First-principles data

SiHCl₃ on a Ge(100)-(2×1) slab whose dimer atoms each carry one Cl (coverage 0.78 × 10¹⁴ cm⁻², molecular state) was studied in HSE06-D3//r2SCAN+rVV10 (remark: not checked against measurements), where its adsorption energy (negative if bound) equals -0.36 eV. Within RPBE-D3//r2SCAN+rVV10, Sn(NMe2)4 adsorbed on α-cristobalite SiO2(101) with 2.4 OSiMe3 and 2.4 OH per nm² (coverage 0.61 per nm², reacted: split into SnC4H12N2 (unbound), C2H6N (on Si) and C3H9N (with CH3 from the surface, unbound), 2 Sn-N bonds opened) (remark: not checked against measurements; one of several forms of this termination; other products may be lower) is found to have a reactive adsorption energy relative to the gas-phase molecule (negative = exothermic) of -1.60 eV.